Simulation summary

DFT-r2SCAN gives the Sr-Pd-Zn compound SrPdZn6 (space group P4/mmm, tetragonal) an intensity reflection coefficient at 450 nm of 70 %, an intensity reflection coefficient at 550 nm of 79 %, an intensity reflection coefficient at 633 nm of 82 % and an intensity reflection coefficient at 650 nm of 82 %.
DFT-r2SCAN gives V2GeN (space group P63/mmc, hexagonal) an intensity reflection coefficient at 450 nm of 47 %, an intensity reflection coefficient at 550 nm of 49 %, an intensity reflection coefficient at 633 nm of 56 % and an intensity reflection coefficient at 650 nm of 58 %.
DFT-r2SCAN predicts that lanthanum tantalum nitride (LaTa2N4) (space group Cmcm, orthorhombic) has an intensity reflection coefficient at 450 nm of 33 %, an intensity reflection coefficient at 550 nm of 32 %, an intensity reflection coefficient at 633 nm of 31 % and an intensity reflection coefficient at 650 nm of 30 %.
DFT-r2SCAN gives yttrium ruthenium rhodium germanide (YRuRhGe2) (space group I-4m2, tetragonal) an intensity reflection coefficient at 450 nm of 41 %, an intensity reflection coefficient at 550 nm of 46 %, an intensity reflection coefficient at 633 nm of 50 % and an intensity reflection coefficient at 650 nm of 49 %.